Simulation summary

r²SCAN+D3(BJ) run on In₃GaTe₂S₂ (space group Pm, monoclinic) finished: calculated bandgap = 0.5 eV
r²SCAN+rVV10 run on manganese disulfide (MnS₂) (space group P6₃mc, hexagonal), isolated sheet, 2 layers finished: cleavage energy E_cl = 0.3 J m-2
HSE12s run on HfSnS2 (space group R-3m), neutral S vacancy, 36-atom cell finished: density of electronic states g(E) within roughly 0.4 eV on either side of the Fermi level = 0.408 states/eV per atom
PET-OMat-S (machine-learned potential) run on NbPdSi (space group Pnma, orthorhombic) finished: volume = 15 Å³ per atom